First-principles data

| compound | system | theory | remark | result |
|---|---|---|---|---|
| H-terminated Ge(111) (one H per surface Ge atom) | etch step (*Ge)GeHF2 + HF(g) + H2O(g) → *GeH + GeHF3(g) + H2O(g) (HF breaking the last Ge-Ge back bond, with H2O as the proton's relay), simulation box with 1.25 nm² in-plane area | HSE06-D3(BJ)//r2SCAN+rVV10 | its k-points omit Γ, so the gap may be too wide | calculated band gap of the thin slab before the reaction step, including surface states 1.82 eV; slab HOMO energy vs. vacuum before the reaction step -5.27 eV; slab conduction band minimum (CBM) including surface states, relative to vacuum, before reaction -3.45 eV; calculated electronic band gap of the thin slab in the transition structure, with surface states included 1.83 eV; calculated gap between the highest occupied and lowest unoccupied levels of the thin slab, surface states included, after the step and loss of any gaseous product 1.82 eV; E$_{HOMO}$ of the reacted slab (E$_{vac}$ = 0, any gas product removed) -4.87 eV |
| α-cristobalite SiO2(101) with 4.9 single silanols per nm² | reaction Si-O-H* + LaCp3 → Si-O-La(C5H5)2* + CpH (next cycle's ligand exchange; following O-H* + SiCl4 → O-SiCl3* + HCl and then O-SiCl3* + H2O → O-SiCl2(OH)* + HCl and then O-SiCl2(OH)* + H2O → O-SiCl(OH)2* + HCl and then O-SiCl(OH)2* + H2O → O-Si(OH)3* + HCl; the grafted Si is bonded to one O of the surface), 1.63 nm² cell | r2SCAN+rVV10 | - | calculated thin-slab band gap including surface states before the reaction 6.56 eV; calculated thin-slab band gap with surface states for the activated complex 3.21 eV; calculated E$_{gap}$ (thin slab, incl. surface states, after reaction, any gas product removed) 3.91 eV |
| Si(100)-(2×1) with one Si–OH and one Si–H on every dimer (same-side OH ordering along the row) | reaction O-H* + O-SiH2(NEt2)* → (O)2SiH2* + HNEt2 (later ligand exchange; following O-H* + SiH2(NEt2)2 → O-SiH2(NEt2)* + HNEt2; the grafted Si is bonded to one O of the surface), simulation box cross-sectional area: 1.18 nm2 | r2SCAN+rVV10 | its k-points omit Γ, so the gap may be too wide; may be largely strain | calculated E$_{gap}$ (thin slab, incl. surface states, after reaction, any gas product removed) 1.56 eV |
| hydroxylated α-Al$_2$O$_3$(0001) (15.3 bridging OH nm⁻²) | reaction O-H* + TiF4 → O-TiF3* + HF (first ligand exchange), simulation box cross-sectional area: 1.37 nm2 | HSE06-D3(BJ)//r2SCAN+rVV10 | - | calculated thin-slab band gap including surface states before the reaction 5.65 eV; slab HOMO energy vs. vacuum before reaction -6.33 eV; lowest unoccupied orbital energy of the unreacted slab on the vacuum scale -0.68 eV; calculated thin-slab band gap with surface states for the activated complex 5.03 eV; calculated E$_{gap}$ (thin slab, incl. surface states, after reaction, any gas product removed) 5.34 eV; post-reaction HOMO level of the slab relative to E$_{vac}$ (any gaseous by-product removed) -7.58 eV |
| NH$_2$/NH-terminated β-Si$_3$N$_4$(10$\bar{1}$0) (4.5 NH$_2$/nm², 4.5 NH/nm²) | etch step (*N)2SiF2 + HCl(g) → (*N)SiClF2 + *NH (HCl breaking the Si-N back bond; once the site has reacted with 1 HF), simulation box with 1.32 nm² in-plane area | r2SCAN+rVV10 | - | calculated band gap of the thin slab before the reaction step, including surface states 4.10 eV; calculated electronic gap of the thin slab model with surface-bound products, counting surface states 4.04 eV |
| F/Si$_{0.5}$Ge$_{0.5}$(100)-(2×1) at a coverage of one F on each dimer atom | etch step (*Ge)(*GeF)(*Si)SiF + F2(g) → (*GeF)(*Si)SiF2 + *GeF (F2 breaking the Si-Ge back bond), Si site with initial bond lengths Si–F 1.59 Å, Si–Si 2.35 Å, Si–Ge 2.39 and 2.47 Å, cleavage of the 2.39 Å bond, 1.22 nm² surface cell | HSE06-D3(BJ)//r2SCAN+rVV10 | its k-points omit Γ, so the gap may be too wide; one random arrangement of the alloy | calculated band gap of the thin slab before the reaction step, including surface states 1.82 eV; slab HOMO energy vs. vacuum before the reaction step -7.36 eV; slab conduction band minimum (CBM) including surface states, relative to vacuum, before reaction -5.54 eV; calculated gap between the highest occupied and lowest unoccupied levels of the thin slab, surface states included, after the step and loss of any gaseous product 2.06 eV; E$_{HOMO}$ of the reacted slab (E$_{vac}$ = 0, any gas product removed) -7.48 eV; slab LUMO energy vs. vacuum after reaction, with any gas-phase product removed -5.43 eV |